Computed values

With r²SCAN, we obtain for the (010) facet of β-pentalithium aluminate (9.6 Å thick layer) an E_vac − E_CBM of 1.36 eV.
Experiment gives HfTiO4 (orthorhombic, Pbcn) an optical gap of 3.42 eV (film, annealed, indirect allowed transition, XPS Hf:Ti 0.38:0.62, optical absorption). With HSEsol, we obtain for the (010) facet of hafnium titanate in P2_1/m, monoclinic (7.7 Å thick layer) a calculated bandgap of 5.44 eV.